{"formula": "monoclinic Cs4HClBr2", "sg": "P2/m", "case": "I dopant on a Br site (site 2 of 2), sublattice concentration 1/8", "xc": "PET-OMat-S+D3(BJ) (machine-learned potential)", "substitution energy [eV]": 0.48}
{"formula": "monoclinic Zn2SiO5", "sg": "Cm", "case": "Al dopant on a Zn site, sublattice concentration 1/8", "xc": "r2SCAN", "substitution energy [eV]": -3.94}
{"formula": "MgZr4InC2", "sg": "P-6m2", "case": "Sn substituting for In, 1 in 4", "xc": "r2SCAN", "substitution energy [eV]": -0.39}
{"formula": "chalcopyrite CuAlSe2", "sg": "I-42d", "case": "Ti substituting for Cu, 1 in 10", "xc": "PET-OMat-S+D3(BJ) (machine-learned potential)", "substitution energy [eV]": 0.92}
{"formula": "Zn2SiO4 phase II", "case": "Ag dopant on a Si site, sublattice concentration 1/8", "xc": "PBEsol", "substitution energy [eV]": 11.86}
{"formula": "orthorhombic RuAl6", "sg": "Cmcm", "case": "In dopant on an Al site (site 3 of 3), sublattice concentration 1/24", "xc": "OFR2", "remark": "doubtful: it includes the strain energy of another functional's geometry", "substitution energy [eV]": 0.73}
{"formula": "SrNiCuZn", "sg": "R3m", "case": "Co substituting for Ni, 1 in 8", "xc": "WC", "remark": "doubtful: it includes the strain energy of another functional's geometry", "substitution energy [eV]": 0.73}
{"formula": "BaLaNi2As2", "sg": "P-3m1", "case": "Sb substituting for As, 1 in 8", "xc": "SevenNet-0 (machine-learned potential)", "substitution energy [eV]": 0.51}
{"formula": "tetragonal NbNi9Si2", "sg": "P4/mmm", "case": "Ge dopant on a Si site, sublattice concentration 1/8", "xc": "r2SCAN+SOC", "remark": "doubtful: it includes the strain energy of another functional's geometry", "substitution energy [eV]": 0.72}
{"formula": "cubic PdAsS", "sg": "P2_13", "case": "Te dopant on a S site, sublattice concentration 1/8", "xc": "r2SCAN", "substitution energy [eV]": 0.76}
{"formula": "hexagonal FeCo6Ge", "sg": "P-6m2", "case": "Ni dopant on a Co site (site 1 of 2), sublattice concentration 1/18", "xc": "MACE-MPA-0 (machine-learned potential)", "substitution energy [eV]": -0.10}
{"formula": "LaYPd5Ga2", "sg": "P4/mmm", "case": "Cd substituting for Ga, 1 in 8", "xc": "optB88-vdW", "remark": "doubtful: it includes the strain energy of another functional's geometry", "substitution energy [eV]": 1.33}
{"formula": "orthorhombic SrCuInS3", "sg": "Cmcm", "case": "Br dopant on a S site (5-fold site), sublattice concentration 1/18", "xc": "PET-MAD-S 1.6+D3(BJ) (machine-learned potential)", "substitution energy [eV]": 0.02}
{"formula": "Ag2CuSiS4", "sg": "I-4", "case": "Sb substituting for Si, 1 in 4", "xc": "HSE06", "substitution energy [eV]": 1.22}
{"formula": "SrAl2Se4", "sg": "Cccm", "case": "In substituting for Al, 1 in 16", "xc": "r2SCAN", "substitution energy [eV]": 1.10}
{"formula": "Ti2GaC MAX phase", "sg": "P63/mmc", "case": "Sc substituting for Ti, 1 in 16", "xc": "HSE06", "remark": "doubtful: it includes the strain energy of another functional's geometry", "substitution energy [eV]": 0.69}